Simulation summary

| compound | symmetry | case | theory | remark | result |
|---|---|---|---|---|---|
| Ag diffusion along the Σ5 (310)[001] symmetric tilt grain boundary in fcc Rh | - | - | RPBE | the same calculation in r2SCAN missed its lab check | Ag–V pair migration energy along [001] (Rh sites) 1.29 eV; Ag–V pair migration energy along [1-30] (Rh sites) 1.34 eV |
| α-cristobalite SiO2(101) slab bearing 4.9 single silanols (≡Si-OH) per square nanometer of surface | - | band of the bend of OH bonded to Si (mixed with the Si-O stretch of OH bonded to Si; motion of the slab's own bonds; 3 modes per cell) at the reacting site before the step O-H* + Si(nPr)(OMe)3 → O-Si(OMe)3* + C3H8, 1.6 nm² per periodic cell | rev-vdW-DF2 | such values missed their lab check in r2SCAN+rVV10 | intensity-weighted average harmonic wavenumber 976 cm⁻¹ |
| aqueous-phase scission by HF of the silicon–oxygen bond in SiF3-OPO(OH)2 (a cluster representing phosphorus-doped silica glass) | - | 1 M etchant, 3 more waters treated explicitly, associative channel | ωB97M-V/SMD//B3LYP-D4 | this method missed its lab check | G_rel of the product complex (25 °C, reference: infinitely separated reactants) -41.8 kJ mol⁻¹ |
| gas-phase dissociative electron attachment e⁻ + InCl(OtBu) → InCl + OtBu⁻ | - | - | CCSD(T)//ωB97X-D3(BJ) | not checked against measurements | reaction threshold energy from thermochemistry at 0 K -0.68 eV |
| amorphous HfO2 on amorphous InGaZn4O7 | - | added Al atom (bonded to 4 O at 1.74 to 1.82 Å; 2.3 Å into the amorphous InGaZn4O7 from the interface) at Al on Zn's site with added H (charge +2; 3.6 Å into the amorphous InGaZn4O7 from the interface) in a stack | HSE06 | one small model of the interface | IAO-derived net atomic charge q(Al) in the ground state 1.18 e |
| O3 on Ru(0001) with 9.8 preadsorbed CO per nm² | - | slab cell with a surface area of 1.02 nm² | rev-vdW-DF2 | an adsorbed state may be short-lived; it may split as it lands | net charge of the adsorbed species by Bader analysis -0.84 e; work function shift upon adsorption -0.01 eV; highest-frequency harmonic mode of the adsorbate 780 cm⁻¹ |
| TaC | Fm-3m | free-standing 1.27 nm diameter [110] nanowire, 36 atoms per repeat, as Ta18C18 | PBEsol on rescaled r²SCAN geometries | not checked against measurements | E − E_bulk per atom at 0 K 0.756 eV/atom; excess energy per unit nominal surface area at 0 K 3.49 J/m^2 |
| reaction Ru(chd)(CO)3(g) + AlH(CH3)2(g) → RuAl(s) + 1/2 chd(g) + 1/2 C6H6(g) + 3 CO(g) + 2 CH4(g) | - | chd: 1,3-cyclohexadiene | rev-vdW-DF2 | this method missed its lab check, putting depositions too far uphill | electronic contribution to the reaction energy -0.35 eV; reaction free energy at 200 °C with each gas at 1 bar -2.81 eV; reaction free energy at 300 °C with each gas at 1 bar -3.30 eV; reaction free energy at 400 °C with each gas at 1 bar -3.78 eV |
| SiHI2* on Ni/Si-terminated NiSi(111) precovered with 2.6 PF3/nm² | - | slab cell with a surface area of 1.16 nm² | rev-vdW-DF2 | this method missed its lab check on clean surfaces; an adsorbed state may be short-lived | ΔEf (vs. HI(g), SiH4(g), H2(g)) -2.51 eV; ΔΔE_ads vs. clean surface (positive = weaker binding) 0.28 eV |
| clean (100) surface of germanium with p(2×2) ordering of buckled dimers | - | surface Ge atom (bonded to 3 Ge, and to O of the adsorbate; 0.6 Å below the adsorbate-free surface's top heavy atom) beside intact adsorbed Si(OEt)4, θ = 0.78 nm⁻² | PBEsol ΔSCF on r²SCAN+rVV10 geometries | its lab check passed, but had no case like this; a 3p hole stands in for the 3d one | BE(Ge 3d5/2) relative to E_vac of the surface prior to adsorption (single-line experimental calibration) 34.27 eV; XPS chemical shift of Ge 3d5/2 from the substrate component 0.45 eV |
| A-type La2O3 | - | Y(La)-O(i) complex, charge -2, at a 4-fold site of O, C1 symmetry, atom: the defect's O, with 1 Y, 3 La and 4 O as neighbours | r2SCAN | the structure may be metastable in r2SCAN | Einstein frequency along the stiffest axis (all other atoms fixed) 438 cm⁻¹; single-atom vibrational frequency along the axis of intermediate stiffness with all other atoms frozen 397 cm⁻¹; lowest principal Einstein frequency of the atom with the rest of the lattice held fixed 372 cm⁻¹ |
| monoclinic ZrO2 | - | Rh(Zr), charge +1, spin 1, about C1 symmetry, nucleus: Zr with 7 O at 2.03 to 2.32 Å, 3.45 Å from the atom with the most spin | PBEsol on HSE06 geometries | not checked against measurements | ⁹¹Zr quadrupole coupling constant CQ -19.7 MHz |